Simulation summary

crystal	space group	method	result
Fe5Ga2Si	I4/mmm	PBEsol+DMFT at 600 K with a fixed double counting, paramagnetic	paramagnet's gap by DMFT 0.0 eV; mass enhancement by DMFT 4.00; electronic heat capacity coefficient γ by DMFT, per formula unit 132.4 mJ/(mol K²); largest instantaneous local moment along one axis by DMFT 2.26 μB; paramagnet's largest lasting local moment along one axis by DMFT 1.61 μB
Fe5Ge	P-3m1	PBEsol+DMFT at 600 K with a fixed double counting, paramagnetic	paramagnet's gap by DMFT 0.0 eV; largest instantaneous local moment along one axis by DMFT 2.62 μB; paramagnet's largest lasting local moment along one axis by DMFT 2.34 μB
manganese nickel germanide MnNi3Ge2	P63/mmc, no. 194	PBEsol+DMFT at 600 K with a fixed double counting, paramagnetic	paramagnet's gap by DMFT 0.0 eV; largest instantaneous local moment along one axis by DMFT 3.60 μB; paramagnet's largest lasting local moment along one axis by DMFT 3.42 μB
NbVSi4	P2	r²SCAN+DMFT at 600 K with a fixed double counting, paramagnetic	paramagnet's gap by DMFT 0.0 eV; mass enhancement by DMFT 1.15; electronic heat capacity coefficient γ by DMFT, per formula unit 7.0 mJ/(mol K²); largest instantaneous local moment along one axis by DMFT 1.82 μB; paramagnet's largest lasting local moment along one axis by DMFT 0.21 μB